First-principles data

[DFT-HSE06] Hg3Ge2O5 (C2, #5): computed E_g^dir = 2.26 eV